First-principles data

Cs2AgCuTe2 [P-6m2] by HSE06 => computed E_gap 1.31 eV